Simulation summary

With harmonic transition-state theory on r2SCAN+rVV10//rev-vdW-DF2, we obtain for the reaction RuCp2* → Ru(cyclo[CCHCHCHCH])(Cp)* + H* on Ru(0001) precovered with 1.9 (Cp) per nm² (surface cell area 1.59 nm²) (remark: the same calculation in rev-vdW-DF2 missed its lab check on clean surfaces' barriers; any barrier to entering the layer is left out; may be too fast, as any rise to the separated fragments isn't counted) a log10(reaction probability per collision from the gas) at 300 °C, site blocking by the layer ignored of 0.0.
With harmonic transition-state theory on RPBE//rev-vdW-DF2, we obtain for Mo(PF3)6(ads) → Mo(PF3)5(ads) + PF3(ads) on Mo(110) (remark: only an estimate, as no saddle converged; a reactant or product has no intact minimum; further bonds break past the saddle) a reactive sticking coefficient at 300 °C (log10) of -28.6.